Simulation summary

Task: estimate the TASK result for substitutional In on the Si site near the a-SiO2/a-InGaZnO4 interface, model 2 (5.7 Å into the amorphous SiO2 from interface 1, at a site bonded to 4 O) (remark: one site in one model; one charge is only metastable; the same calculation in HSE06 missed its lab check).
Answer: (0/-1) charge transition level above the a-InGaZnO4 VBM -0.34 eV